DFT results

| formula | space group | system | theory | remark | result |
|---|---|---|---|---|---|
| ordered Mg₀.₅Zn₀.₅Se | P-4m2, #115 | interstitial P atom, chemically ordered alloy | hybrid DFT (HSE06) | a lower state may be missing; the guest may have taken a host atom's site; the host's gap may be too narrow; this method missed its lab check | transition level above valence band (+3/+1) 0.42 eV; transition level below conduction band (+3/+1) 2.52 eV |
| I loss from SiI₂OCH₃* to give SiIOCH₃* and I* on the Si-terminated (210) facet of HfSi (axis convention b < c < a) | - | - | harmonic transition-state theory on rev-vdW-DF2 | this method missed its lab check on barriers | log10 of the forward rate constant in s⁻¹ (200 °C) 12.5; log10 of the forward rate constant in s⁻¹ (300 °C) 12.7; log10 of the forward rate constant in s⁻¹ (400 °C) 12.8; log10 of the backward rate constant in s⁻¹ (300 °C, per site at unit coverages) 10.0 |
| theta-Al₂O₃ | C2/m, #12 | Si at the Al position paired with Hf at the Al position, charge -1, spin 1/2, on the Al site with 4 O at a mean 1.77 Å and the Al site with 6 O at a mean 1.93 Å, about Cs symmetry, nucleus: Hf with 6 O at 2.03 to 2.35 Å, part of the defect and with the most spin | r2SCAN on HSE06 geometries | hardly checked against measurements for such a metal; the orbital term is left out, and may be large; the isotropic part lacks core polarization | isotropic ¹⁷⁷Hf hyperfine coupling a 52.2 MHz; axial ¹⁷⁷Hf hyperfine coupling b (A∥ = a + 2b) 10.5 MHz |
| AlN(10-10) with NH₂ and H coadsorbed one per site on all first-layer Al and N atoms respectively | - | band of the N-H stretch of hydrogen-bonded NH bonded to three Al (one mode per cell) at the reacting site before the step N-H* + N-Hf(NH2)3* → (N)2Hf(NH2)2* + NH3 (earlier: HfCl4 binds at N-H and loses Cl as HCl, then NH3 replaces the grafted group's Cl with NH2, releasing HCl (three times)), in-plane cell area of 0.9 nm² | DFT (PBEsol) | not checked against measurements; another conformer than in r2SCAN+rVV10; rough, from few k-points | infrared intensity (per cell, summed over both in-plane directions) 650 km/mol |
| InP | F-43m, #216 | ordered alloy formed by replacing 1 out of every 8 In atoms with Y, cell formula In₇YP₈, SG F-43m, charge 0, tensile axis [111], other σij = 0 | DFT (r2SCAN) | - | volume change (at 15% tensile strain) 8.7 %; volume change (at 15.8% tensile strain) 9.4 %; volume change (at 16.2% tensile strain) 9.8 %; volume change (at 16.9% tensile strain) 10.3 %; volume change (at 17.5% tensile strain) 11.0 % |
| 4H-SiC | - | Mg at the Si position paired with Al at the Si position, 4H, charge state -1, S = 1, Si(h) and Si(k) sites, approx. Cs symmetry | PBEsol on HSE06 geometries | - | net spin on all the Al atoms 0.02 electrons; net spin on all the C atoms 1.76 electrons; net spin on all the Mg atoms 0.10 electrons; net spin on all the Si atoms 0.12 electrons |
| the aqueous equilibrium [MoO2(C2H3O2)(C2H4O2)(OH)(H2O)] ⇌ [MoO3(C2H3O2)(C2H4O2)]⁻ + H2O + H⁺ | - | ligand, in any protonation state: acetate | LC-ωPBE-D3(BJ)/SMD//B3LYP-D4 with no outer waters and a literature proton hydration energy | the same calculation in ωB97M-V/SMD missed its lab check; the method's mean absolute error on like measurements is 4.1 log units | pKa at 25 °C -0.1 |
| the reaction Ru(CH3)Cp(CO)2* → Ru(CH3)(CO)2* + (Cp)* on Ru(0001) precovered with 7.5 CO per nm² | - | 1.59 nm² cell | RPBE//rev-vdW-DF2 | the barrier may be too high, as the path starts above the reactants' lowest state; the path may rise further; only an estimate, as no saddle converged; the reactant is unbound in this method, so this means little | activation barrier from the adsorbed reactant 1.86 eV |
| TiC | Fm-3m, #225 | bound Cl–vacancy pair, with the vacancy on the C site,, Cl coordinated by 6 Ti and 12 C | DFT (r2SCAN) | - | Bader charge of Cl -0.87 e; Bader volume of Cl 15.2 Å³ |
| the transition state of the gas-phase ligand exchange HfH2(CH3O)2 + SiH4 → HfH3(CH3O) + SiH3OCH3 | - | singlet path | ωB97X-D3(BJ) | - | Hf-O distance (breaking bond) 2.10 Å; Hf-O Mayer bond order (breaking bond) 0.53; Si-H distance (breaking bond) 1.64 Å; Si-H Mayer bond order (breaking bond) 0.58; Hf-H distance (forming bond) 2.01 Å; Hf-H Mayer bond order (forming bond) 0.36 |
| surface reaction Hf(NH₃)Br_ads → Hf(NH₃)_ads + Br_ads on HfN(100), Hf/N termination | - | - | r2SCAN+rVV10//rev-vdW-DF2 | the same calculation in rev-vdW-DF2 missed its lab check; the top lies below the separated reactants or products | activation barrier from the adsorbed reactant 0.49 eV |
| bilayer of H-MoSTe (S-Mo-Te from the bottom) in AbA CaC stacking | - | site order: bottom to top, uppercase = anion | r2SCAN+rVV10 | not checked against measurements; rough, as the gap is nearly or fully closed | energy relative to AbA BcB stacking 13.87 meV per unit cell; electrostatic potential step (vacuum above minus below) 2609.6 mV; electron transfer from the lower layer to the upper 11.50 ×10¹² cm⁻² |
| SiO2 on Si(110) | - | added O atom (bonded to 1 H at 0.97 Å and 1 Si at 1.60 Å with an angle of 120°; 4.8 Å into the amorphous SiO2 from the interface) at a Si dangling bond (backed by three O) with added OH (charge 0; 4.5 Å into the amorphous SiO2 from the interface) in a stack | HSE06 ΔSCF | atoms' shifts narrowly missed their lab check; one small model of the interface | core-level O 1s binding-energy shift (relative to the mean line inside the amorphous SiO2 without the defect) -0.38 eV |
| aminated monoclinic HfO₂(001) covered with bridging NH₂ (3.8 per nm²) and bridging OH (3.8 per nm²) | - | band of the bend of NH bonded to three Hf (mixed with the twist of NH2 bonded to two Hf; bend of OH bonded to three Hf; the lower in wavenumber of 2 such; 2 modes per cell) at the reacting site after the step N-H* + HfCl4 → N-HfCl3* + HCl, in-plane cell area of 1.1 nm² | DFT (PBEsol) | not checked against measurements; the product may have lower forms | infrared intensity (per cell, field normal to the surface) 26 km/mol |
| amorphous In-Ga oxide (In:Ga = 2:1) | - | In atom (with a share of the trapped electrons; neighbours O at 2.19, 2.22, 2.28 and 2.42 Å; nearest metal Ga at 2.94 Å; 1.74 Å from the defect) at an O vacancy (charge 0; the missing O was bonded to 3 In; nearest metals In at 1.7 Å, In at 2.0 Å, In at 2.2 Å, In at 3.2 Å and In at 3.3 Å) | LAK on r2SCAN geometries | such values missed their lab check, which had only other elements; a learned potential made the glass | quadrupole coupling C_Q of ¹¹⁵In -245 MHz; field-gradient asymmetry η 0.65 |
| a shorted capacitor of polar (Pca21) Hf0.5Zr0.5O2 (001) between Ti-ended TiN(111) electrodes | - | 8 cation planes thick, ordered alloy, rock-salt TiN strained to fit the film, abrupt single-domain model, polarization counted from cubic fluorite, with Ru in place of the metal of the electrode's first plane at its top interface, polarized away from the top interface | r2SCAN+rVV10 | not checked against measurements; the film became distorted at an interface | out-of-plane electric field in the film (negative if it opposes the polarization) -5.6 MV/cm |